DFT results

formula  symmetry  method  result
Cs2PaBr5Cl  I4mm, no. 107  r²SCAN+rVV10  size of the spin moment per protactinium atom with spin-orbit interaction included 0.86 μ_B; total spin magnetization with SOC 0.94 μB per formula unit
Fe4Pt5Au  P4/mmm, no. 123  r²SCAN  size of the spin moment per iron atom with spin-orbit interaction included 3.30 μ_B; total spin magnetization with SOC 14.49 μB per formula unit
Mg2TaMoO6  P21/m, no. 11  r²SCAN+U  size of the spin moment per molybdenum atom with spin-orbit interaction included 1.70 μ_B
CaTiSn(PO4)3  R3c, no. 161  r²SCAN+U  size of the spin moment per titanium atom with spin-orbit interaction included 0.71 μ_B; total spin magnetization with SOC 1.00 μB per formula unit
CrPt2Zn  I4/mmm  r²SCAN  size of the spin moment per chromium atom with spin-orbit interaction included 3.08 μ_B
Rb6OsF12  R-3, no. 148  r²SCAN  size of the spin moment per osmium atom with spin-orbit interaction included 1.38 μ_B; size of the spin moment per fluorine atom with spin-orbit interaction included 0.14 μ_B; total spin magnetization with SOC 1.91 μB per formula unit
Ca2PbNpO6  R3, no. 146  r²SCAN+U  size of the spin moment per neptunium atom with spin-orbit interaction included 1.00 μ_B
RbLiNpO3  Cmcm, no. 63  r²SCAN  size of the spin moment per neptunium atom with spin-orbit interaction included 2.49 μ_B; total spin magnetization with SOC 2.87 μB per formula unit
Ra2UPuO6  Fm-3m, no. 225  r²SCAN+U  size of the spin moment per uranium atom with spin-orbit interaction included 0.93 μ_B; size of the spin moment per plutonium atom with spin-orbit interaction included 4.07 μ_B; total spin magnetization with SOC 5.77 μB per formula unit
LaYSn  I4/mmm, no. 139  r²SCAN  size of the spin moment per lanthanum atom with spin-orbit interaction included 0.27 μ_B; size of the spin moment per yttrium atom with spin-orbit interaction included 0.22 μ_B; total spin magnetization with SOC 1.06 μB per formula unit
Cs2Co2PtSe4  Fmmm, no. 69  r²SCAN+rVV10  size of the spin moment per cobalt atom with spin-orbit interaction included 1.21 μ_B
MgIrCu  Imma  r²SCAN  size of the spin moment per iridium atom with spin-orbit interaction included 0.20 μ_B; total spin magnetization with SOC 0.20 μB per formula unit